First-principles data

Task: estimate the MACE-MPA-0 (machine-learned potential) result for Ga2AlAs3 in Cmc21 (Cmc21 order with 56% unlike pairs).
Answer: energy relative to the Cmc21 order with 33% unlike pairs -0.539 meV/atom